{"compound": "Pd4AuAgSn4", "space_group": "Pm", "method": "r2SCAN", "formation energy from the elements [eV/atom]": -0.3}
{"compound": "CoCuAl2", "space_group": "P4/mmm", "system": "(110) surface, 12.2 Å film", "method": "PBE", "calculated energy band gap [eV]": 0.0}